Calculated properties

We ran PET-OMat-S (machine-learned potential) on a neutral missing Pt atom (next to 4 Nb and 8 Pt) in NbPt5Pd2 (No. 139) (32-atom supercell, elemental reference states) and found that its formation energy E_f is 1.4 eV.